Calculated properties

Crystal	Space group	System	Functional	Remark	Result
YTaSi2	Pmc2_1, no. 26	(010) face, film 10.6 angstroms in thickness	r2SCAN meta-GGA	-	work function 3.2 eV
face-centered cubic Sn	-	neutral H interstitial (H_i), 27 atoms per supercell	r2SCAN meta-GGA	-	density of states within about 0.4 eV of the Fermi level 0.493 states/eV per atom
Sn3Si5	Cm	-	DFT (PBEsol)	doubtful: it includes the strain energy of another functional's geometry	formation energy 0.2 eV per atom
TiVC2	P4/mmm, no. 123	(110) face, film 10.5 angstroms in thickness	DFT (PBEsol)	-	mean distance to the nearest neighbour 2.040 Å; distance between the film's outermost nuclei 8.484 Å; shortest distance between two atoms 1.922 Å
ordered Ga0.5Al0.5Sb	Pmc2_1, no. 26	(010) face, film 7.6 angstroms in thickness	PBE+D3(BJ)	-	calculated smallest direct gap 0.905 eV
MgCd2Te2S	Imm2	-	LAK	-	electron effective mass 0.17 electron masses
Ge2SbAuTe5	P3m1	-	SevenNet-0 (machine-learned potential)	-	volume 29 Å³ per atom
HfTaC2	P4/mmm, no. 123	-	DFT (PBEsol)	-	lattice constant a 3.196 Å; lattice constant c 4.508 Å
ThCu2Ge2	-	thin film exposing the (100) face, thickness ≈ 8 Å, indices referred to the ordered cell, Ag substituted for the outermost Cu	DFT (PBEsol)	-	calculated band gap 0.0 eV
ordered Hf0.5Ti0.5O2	Pmn2_1, no. 31	(100) face, film 7.8 angstroms in thickness	DFT (PBEsol)	-	ionization energy 7.4 eV
ordered InAs0.5P0.5	P-4m2, no. 115	neutral As monovacancy (V_As), 32 atoms per supercell	DFT (PBEsol)	-	mean outward shift of the defect site's first shell of neighbours -0.342 Å; largest shift of a host atom 0.464 Å
Ti3CrN4	P4/mmm, no. 123	neutral Cr monovacancy (V_Cr), 32-atom supercell, elemental reference states	DFT (PBEsol)	-	formation energy 0.7 eV